Relaxed structures from a DFT study of the reaction Ru(tmm)(CO)3* → Ru(tmm)(CO)2* + CO* on Ru(10-15) precovered with 8.9 O per nm²

They can include metastable forms and reference structures, such as a clean host or a free molecule. Learned potentials proposed many of the starting structures, and made any amorphous part.

A slab (O15Ru100), relaxed in rev-vdW-DF2 with the first 50 atoms held:
115
Lattice="14.2115 0 0 -6.4626 11.9131 0 0 0 25" pbc="T T F"
Ru 7.378 0.919 6
Ru 6.086 3.301 6
Ru 4.793 5.684 6
Ru 3.501 8.067 6
Ru 2.208 10.449 6
Ru 0.273 0.148 6.134
Ru -1.02 2.53 6.134
Ru -2.312 4.913 6.134
Ru -3.605 7.296 6.134
Ru -4.897 9.678 6.134
Ru 4.793 1.058 6.803
Ru 3.501 3.441 6.803
Ru 2.208 5.824 6.803
Ru 0.916 8.206 6.803
Ru -0.377 10.589 6.803
Ru 11.899 0.287 6.937
Ru 10.607 2.67 6.937
Ru 9.314 5.053 6.937
Ru 8.022 7.435 6.937
Ru 6.729 9.818 6.937
Ru 2.208 1.198 7.607
Ru 0.916 3.581 7.607
Ru -0.377 5.963 7.607
Ru -1.669 8.346 7.607
Ru -2.962 10.729 7.607
Ru 9.314 0.427 7.741
Ru 8.022 2.81 7.741
Ru 6.729 5.192 7.741
Ru 5.437 7.575 7.741
Ru 4.144 9.957 7.741
Ru -0.377 1.338 8.411
Ru -1.669 3.72 8.411
Ru -2.962 6.103 8.411
Ru -4.254 8.485 8.411
Ru -5.547 10.868 8.411
Ru 6.729 0.567 8.544
Ru 5.437 2.949 8.544
Ru 4.144 5.332 8.544
Ru 2.852 7.714 8.544
Ru 1.559 10.097 8.544
Ru 11.25 1.477 9.214
Ru 9.957 3.86 9.214
Ru 8.665 6.242 9.214
Ru 7.372 8.625 9.214
Ru 6.08 11.008 9.214
Ru 4.144 0.706 9.348
Ru 2.852 3.089 9.348
Ru 1.559 5.471 9.348
Ru 0.267 7.854 9.348
Ru -1.026 10.237 9.348
Ru 8.677 1.629 10.036
Ru 7.372 4.021 9.999
Ru 6.089 6.379 9.996
Ru 4.819 8.771 10.005
Ru 3.498 11.146 9.993
Ru 0.26 3.215 10.112
Ru -1.025 5.633 10.143
Ru -2.325 7.972 10.104
Ru -3.627 10.39 10.111
Ru 1.566 0.851 10.177
Ru 6.066 1.755 10.806
Ru 4.773 4.123 10.829
Ru 3.481 6.511 10.814
Ru 2.18 8.9 10.81
Ru 0.877 11.281 10.846
Ru 13.159 0.98 10.908
Ru 11.874 3.366 10.914
Ru 10.601 5.751 10.896
Ru 7.968 10.491 10.888
Ru 9.335 8.142 10.953
Ru 2.208 4.292 11.645
Ru 0.896 6.672 11.599
Ru -1.645 11.463 11.645
Ru 10.556 1.11 11.738
Ru 3.434 1.858 11.66
Ru 9.372 3.494 11.735
Ru -0.333 9.051 11.654
Ru 5.418 10.638 11.73
Ru 8.056 5.941 11.796
Ru 6.719 8.314 11.754
Ru 0.834 1.984 12.439
Ru -0.446 4.448 12.361
Ru 4.113 8.484 12.444
Ru -2.973 9.17 12.371
Ru 8.119 1.206 12.534
Ru -1.698 6.715 12.477
Ru 2.852 10.802 12.463
Ru -4.388 11.505 12.461
Ru 6.77 3.653 12.559
Ru 5.339 6.002 12.567
Ru 12.371 2.22 13.137
Ru 11.325 4.517 13.144
Ru 7.337 11.636 13.14
O 8.446 4.531 13.186
O 6.941 6.947 13.197
Ru 9.994 7.077 13.239
O 1.156 3.777 13.287
Ru 2.988 6.246 13.345
O -1.323 8.488 13.297
Ru 8.708 9.263 13.253
O -2.68 10.92 13.264
Ru 5.494 1.544 13.396
Ru 4.236 3.838 13.392
Ru 1.706 8.559 13.358
Ru 0.388 10.974 13.396
O 3.577 1.983 13.687
O 7.277 2.267 13.95
O -0.318 1.503 14.089
O -2.631 6.146 14.196
O -5.325 11.024 14.213
O 4.575 5.418 14.414
O 5.867 0.122 14.617
O 2.452 7.413 14.721
O 9.238 8.084 14.662
O 1.007 9.751 14.694
